{"compound": "aqueous-phase acidic hydrolysis of the silicon–nitrogen bond by H₃O⁺ in silicon nitride modeled as the Si(NH₂)₃-NH₂ cluster", "system": "1 explicit waters beyond the reactants, c(etchant) = 1 mol/L, associative", "method": "r2SCAN-D4/SMD//B3LYP-D4", "remark": "this method missed its lab check; with so few waters the separated reactants lie too high, so the etchant seems too reactive", "ΔG of the product complex vs. separated reactants (25 °C) [kJ/mol]": -167.1}